DFT results

Compound  Space group  Method  Anisotropic Eliashberg Tc (r2SCAN) [K]
rhombohedral Mg2 N1 Na2  R-3m  anisotropic Eliashberg theory in r²SCAN  0.0
Li2ScTiB6  P3m1  anisotropic Eliashberg theory in r²SCAN  10.2